With HSE06, we obtain for a Si dangling bond (Si_3≡Si•) with added F near the SiO₂/Si(001) interface (0.8 Å into the Si from interface 2) (remark: one site in one model; the site was built around H, so may be tight; a lower structure may be missing; not checked against measurements) a binding energy E_b (> 0 if bound) with respect to the F interstitial 7.0 Å deep in Si, for E_F at the Si VBM of 2.38 eV, a binding energy with respect to the fluorine interstitial 7.0 Å deep in the silicon (positive when bound) for a Fermi level in the middle of the silicon band gap of 2.94 eV and an energy cost of moving the bound F to an interstitial site 7.0 Å into the Si when the Fermi level lies at the Si conduction band minimum (CBM) of 2.63 eV.